First-principles data

According to r2SCAN, TiAg₂Au [No. 129] has a theoretical density of 11.18 g/cm^3, an energy above the convex hull of competing phases of 49 meV atom⁻¹, a cohesive energy per atom of 3.65 eV atom⁻¹ and a Fermi-level density of states of 0.38 per eV per atom.
At the r2SCAN level, RaHfN2 [Pna21] shows a theoretical density of 8.68 g/cm^3, an energy above the convex hull of competing phases of 32 meV atom⁻¹ and a cohesive energy per atom of 5.78 eV atom⁻¹.
According to r2SCAN, Zr2O [P63/mmc] has a theoretical density of 6.76 g/cm^3, an energy above the convex hull of competing phases of 228 meV atom⁻¹, a cohesive energy per atom of 6.50 eV atom⁻¹ and a Fermi-level density of states of 0.38 per eV per atom.
According to r2SCAN, CsBaHf₆N₉ [No. 149] has a theoretical density of 9.42 g/cm^3, an energy above the convex hull of competing phases of -8 meV atom⁻¹ and a cohesive energy per atom of 6.61 eV atom⁻¹.
According to r2SCAN, Ti13Nb3As12 [R3] has a theoretical density of 6.54 g/cm^3, an energy above the convex hull of competing phases of 58 meV atom⁻¹, a cohesive energy per atom of 5.01 eV atom⁻¹ and a Fermi-level density of states of 0.81 per eV per atom.
At the r2SCAN level, Na₆Mg₇Pt₁₆ [No. 225] shows a theoretical density of 11.00 g/cm^3, an energy above the convex hull of competing phases of 222 meV atom⁻¹, a cohesive energy per atom of 4.20 eV atom⁻¹ and a Fermi-level density of states of 0.39 per eV per atom.
According to r2SCAN+rVV10, GdCrAs₃₀Te₁₆Se₃₂ [No. 8] has a theoretical density of 5.61 g/cm^3, an energy above the convex hull of competing phases of 18 meV atom⁻¹ and a cohesive energy per atom of 2.99 eV atom⁻¹.
According to r2SCAN, RhGe2 [Cmce] has a theoretical density of 8.44 g/cm^3, an energy above the convex hull of competing phases of 64 meV atom⁻¹, a cohesive energy per atom of 4.70 eV atom⁻¹ and a Fermi-level density of states of 0.37 per eV per atom.
According to r2SCAN, Ti₄SiB₇ [No. 47] has a theoretical density of 4.46 g/cm^3, an energy above the convex hull of competing phases of 34 meV atom⁻¹, a cohesive energy per atom of 6.57 eV atom⁻¹ and a Fermi-level density of states of 0.15 per eV per atom.
According to r2SCAN, monostrontium ruthenate [No. 15] has a theoretical density of 6.29 g/cm^3 and a cohesive energy per atom of 5.36 eV atom⁻¹. Measurements on SrRuO3 (orthorhombic perovskite, Pnma) find a density of 6518 kg/m³.
According to r2SCAN, NaAg₃Th₂O₆ [No. 12] has a theoretical density of 6.81 g/cm^3, an energy above the convex hull of competing phases of 131 meV atom⁻¹ and a cohesive energy per atom of 5.47 eV atom⁻¹.
At the r2SCAN level, CsTaSe₃ [No. 36] shows a theoretical density of 5.75 g/cm^3, an energy above the convex hull of competing phases of -40 meV atom⁻¹ and a cohesive energy per atom of 4.43 eV atom⁻¹.